Computed values

Cs2TiBr4I2 (space group Immm)
functional: M08-HX
calculated direct band gap: 5.131 eV